compound; case; functional; remark; change in the electrostatic potential step (vacuum above minus below) [mV]; switchable 2D polarization (half the magnitude of the change in the vertical dipole per area) [pC/m]
parallel-aligned WS₂ bilayer undergoing in-plane interlayer translation from AbA BcB to AbA CaC registry; under a vertical pressure of 1 GPa, sites lettered from the bottom, anions in capitals; HSE06-D3(BJ) on r2SCAN+rVV10 geometries; not checked against measurements; 124.7; 0.552
bilayer of WSSe (S-W-Se from the bottom) on MoSSe (S-Mo-Se from the bottom) sliding from AbA BaB to AbA CbC stacking; sites lettered from the bottom, anions in capitals, strained to a common lattice; HSE06-D3(BJ) on r2SCAN+rVV10 geometries; not checked against measurements; -13.7; 0.061